Simulation summary

According to optB88-vdW, germanium at the nitrogen position in CuPN2 in I-42d (1 of 16 replaced) (remark: doubtful: it includes the strain energy of another functional's geometry) has a substitution energy of 4.46 eV.
According to OFR2, mercury at the zinc position in YScAgZn in F-43m (1 of 8 replaced) (remark: doubtful: it includes the strain energy of another functional's geometry) has a substitution energy of -0.36 eV.